Crystal & Symmetry & Case & Theory & Remark & Result \\
\hline
Mg$_{2}$Ta$_{2}$Mo$_{3}$Si$_{2}$N$_{10}$ & P3m1 & - & r²SCAN & - & ΔE$_{f}$ -1.10 eV atom⁻¹ \\
RbNi2GeO3(AsO4) & R-3 & - & r2SCAN+U+rVV10 & - & mean atomic volume 12.8 Å³ per atom \\
Mg$_{17}$AlTe$_{18}$ & P2/m & - & r²SCAN & - & magnetization M 0.00 μB per atom \\
Cs$_{2}$Y$_{2}$Ti$_{3}$O$_{10}$ & C2/c & - & r2SCAN+U+rVV10 & - & magnetization M 0.00 μB per atom \\
Mo$_{20}$FeSi$_{42}$ & Immm & - & HSE & - & calculated bandgap 0.00 eV \\
LiTa2N3 & P3112 & - & GGA-PBEsol & - & mean atomic volume 9.8 Å³ per atom \\
CaPd$_{4}$Al & I4/mmm & (0 0 1)-oriented surface & r²SCAN & - & surface energy 1.17 J/m^2 \\
Sc$_{3}$In$_{3}$Se$_{4}$S$_{2}$ & P-3m1 & - & HSE & - & calculated bandgap 0.55 eV \\
LaSbS$_{3}$ & P2$_{1}$/c & (1 0 0)-oriented surface & the study of adsorption in HSE06+D4 (starting from r2SCAN+rVV10's structures) & - & HSE06-D4 E$_{ad}$ of H 0.64 eV \\
Cs$_{6}$Ga$_{4}$W$_{3}$Mo$_{3}$Te$_{14}$ & Cm & - & r2SCAN+rVV10 & - & calculated bandgap 0.00 eV \\
KTiO(OH)3 & P213 & - & HSE & - & magnetization M 0.00 μB per atom \\
Nb$_{16}$N$_{17}$ & I-4m2 & - & GGA-PBEsol & - & magnetization M 0.00 μB per atom \\
Co5Ir2Pd8 & I4/m & (213) surface, slab: large & learned potential, on a structure that it relaxed and DFT didn't & - & H$_{2}$O adsorption energy from a machine learning potential (structure relaxed with that potential, not DFT) -0.50 eV; NH$_{3}$ adsorption energy from a machine learning potential (structure relaxed with that potential, not DFT) -1.19 eV; H$_{2}$O adsorption energy minus NH$_{3}$ adsorption energy from a machine learning potential on its own optimised structure without DFT reoptimisation 0.69 eV \\
Cr3Nb9S16 & C2/m & (001) surface & r²SCAN & on (001), next to Cr & ΔE‡_diss(CH$_{4}$*, r²SCAN) 1.62 eV; dissociative adsorption barrier of gas-phase CH$_{4}$ (r2SCAN) 1.26 eV; r2SCAN dissociative adsorption energy of CH$_{4}$ (adjacent fragments) 0.69 eV; r2SCAN TS energy for CH$_{4}$ dissociation relative to the gas-phase molecule and clean surface 1.26 eV \\
GaVO2 & R-3m & - & r²SCAN & - & incompressibility 123 GPa \\
KClF & I4/mmm & - & r²SCAN & - & incompressibility 25 GPa \\